compound  symmetry  system  method  result
ordered ZnSe0.5Te0.5  P-4m2  [110] axis strained by +2%, remaining dimensions unchanged  DFT-PBE  minimum optical phonon frequency ω_min at the Γ point (imaginary modes negative) 53.55 cm^-1
Al5As4Sb  R3m  +1.6% uniaxial strain along [0001], other dimensions held  DFT-PBEsol  theoretical VBM–CBM gap 0.47 eV